DD-r2SCAN run on wurtzite AlN, K on the Al site (KAl), total magnetization (μB): 0 for q = 0, 1 for q = -1 (remark: the spin is unsure; may be a broken-symmetry spin state; from an extrapolated curve; such barriers missed their lab check, and real ones can be far lower) finished: classical h⁺ capture barrier (CCD curve crossing, q_initial = -1) = 0.56 eV
rev-vdW-DF2//r2SCAN+rVV10 run on fluorinated m-ZrO₂(1̄11) with 18.0 F/nm², reaction Zr(CF3COO)2* + F* + CF3COOH(g) → Zr(CF3COO)3* + HF(g) at a top Zr atom (originally bonded to 6 F; already out on the surface, 6.4 Å from its lattice site), 1.33 nm² cell of a rebuilt version of the surface (remark: not checked against measurements; includes a rearrangement of the surface; the surface has many rebuilt forms, and lower ones may exist; the surface is metastable, as it has a lower form) finished: reaction energy for uptake of the ligand = -0.13 eV
r2SCAN+rVV10 run on 2-ML-thick Cu film grown pseudomorphically on Pt(111) (remark: the slab's magnetism may be an artefact; the added element's arrangement is assumed) finished: work function Φ = 4.47 eV
RPBE on rescaled rev-vdW-DF2 geometries run on rhodium incorporated at one Al lattice site 4.0 Å beneath the Al₃Ta(110) surface (Al-terminated) (remark: the same calculation in rev-vdW-DF2 missed its lab check on pure metals) finished: Rh_Al defect formation energy with chemical potentials from solid Rh and solid Al = 0.62 eV